Those unreacted O-H bonds that were held in place (5 per cell) around the step O-H* + Hf(NEt2)4 → O-Hf(NEt2)3* + HNEt2 on OH-terminated α-cristobalite SiO2(101) with 4.9 single Si-OH groups per nm² (A_cell = 1.6 nm²) was studied in finite-field PBEsol (remark: not checked against measurements; each bond is taken as a local mode), where its sum of the infrared intensities of their stretching vibrations before the step, for light polarized along the surface normal equals 35 km/mol.

Those unreacted O-H bonds that were held in place (4 per cell) around the step O-H* + AlEt3 → O-AlEt2* + C2H6 on hydroxylated monoclinic HfO2(-111), with 2.3 terminal OH and 2.3 bridging OH per nm² (1.3 nm² cell) was studied in finite-field PBEsol (remark: not checked against measurements; the product may have lower forms; each bond is taken as a local mode), where its sum of the infrared intensities of their stretching vibrations after the step, for light polarized along the surface normal equals 74 km/mol.